Calculated properties

[PBEsol+SOC] FeCo4Pd (P3m1): magnetic moment per atom = 1.56 μB per atom
[hybrid DFT (HSE06)] BaNi2Pb2O7 (I4/mmm), on the lattice of BaNi2Sn2O7: magnetic moment per atom = 0.33 μB per atom
[hybrid DFT (HSE06)] trigonal CaCo2O6 (P-31m), +0.75% uniaxial strain along [11-20] (remark: doubtful: the cells may be in different spin or electronic states, so their differences needn't come from the stated change): average volume per atom = 11.3 Å3/atom
[DFT (LDA)] monoclinic Ti4S5O (C2) (remark: doubtful: it includes the strain energy of another functional's geometry): heat of formation = -1.83 eV atom⁻¹
[DFT (r2SCAN)] tetragonal Ti2ZnAl (P4/mmm): lattice parameter along the a axis = 2.795 Å, cell parameter along the c axis = 7.984 Å, crystallographic density D_x = 5.008 g/cm³, average nearest-neighbor distance = 2.794 Å
[DFT (PBEsol)] tetragonal zinc aluminum telluride (ZnAl2Te4) (P-42m): average volume per atom = 29.6 Å3/atom
[vdW-DF3-opt2] monoclinic Zn3SiGe2P6 (C2): average volume per atom = 19.6 Å3/atom
[DFT (r2SCAN)] triclinic Cs6B2AsP3 (P1): heat of formation = -0.57 eV atom⁻¹
[DFT (r2SCAN)] SrAu2Al3 (P6/mmm): average volume per atom = 19.9 Å3/atom
[rMGGAC] orthorhombic boron nitride (BN) (Fmm2), +2% biaxial strain in the (010) plane: computed band gap = 4.17 eV; vs measured: unstrained BN (hexagonal, P63/mmc): band gap 5.9 eV
[r2SCAN+D3(BJ)] HgGa2Se4 (P-42m): average volume per atom = 25.7 Å3/atom
[DFT (PBEsol)] AlBAs2 (Pmn21): heat of formation = -0.05 eV atom⁻¹
[DFT (LDA)] rhombohedral Co3PdSi4 (R3): average volume per atom = 11.2 Å3/atom
[DFT (r2SCAN)] orthorhombic WTaNbMo3 (Cmm2): crystallographic density D_x = 12.60 g/cm³, average nearest-neighbor distance = 2.741 Å, lattice parameter along the a axis = 3.200 Å, lattice parameter b = 4.556 Å, cell parameter along the c axis = 13.48 Å, mean bond length between the W site and its 14 nearest neighbours = 2.927 Å
[DFT (r2SCAN)] kesterite Ag2ZnSnTe4: average volume per atom = 32.2 Å3/atom
[PET-OMat-S (machine-learned potential)] hexagonal MnNiGa (P6_3/mmc): average volume per atom = 12.7 Å3/atom